Formula, Case, Functional, Remark, "Effective barrier for the overall process, ZPE not included [eV]", Barrier zero-point correction ΔZPE [eV], Preexponential factor A at 300 °C [s⁻¹]
H diffusion toward the bulk at the Ru(101̄0) surface, "the most weakly bound atom of an adsorbed layer of 10.1 H atoms/nm² (7 per cell), with the others left on the surface, from its most stable site on the surface to that up to 2.15 Å deep", rev-vdW-DF2, not checked against measurements, 1.04, 0.04, 7.8e+12